Simulation summary

crystal  space group  case  theory  result  lab value
1:2 ordered perovskite barium zinc tantalate  -  temperature: 300  Boltzmann equation in the hybrid HSE06  average lattice thermal conductivity at room temperature from the Boltzmann transport equation (HSE06) 4.27 W/(m·K); smallest eigenvalue of κ_lat (HSE06, phonon BTE, T = 300 K) 3.71 W/(m·K); ratio of maximum to minimum directional lattice thermal conductivity at room temperature from the Boltzmann transport equation with HSE06 1.23; average phonon linewidth-to-frequency ratio at room temperature from the Boltzmann transport equation with HSE06 2.05 %; fractional contribution of the wave-like channel to κ_ph at room temperature (BTE, HSE06 force constants) 11.25 %  thermal conductivity = 3.9 W/(m K) (complex perovskite, ceramic)
chalcopyrite cadmium tin phosphide  -  -  r2SCAN meta-GGA  total magnetic moment per atom 0.00 Bohr magnetons per atom  -
MgMnTe2  I-42d  -  HSE06 hybrid DFT  calculated band-gap energy 3.28 eV  -
YPd2In  P6_3/mmc  -  phonons alone in r2SCAN, at 300 K  r2SCAN electron mean free path at room temperature, including any spin-orbit correction 7.5 nm; intrinsic (phonon-limited) resistivity ρ_e-ph at room temperature (r²SCAN plus SOC correction, if any) 16.23 μΩ·cm  -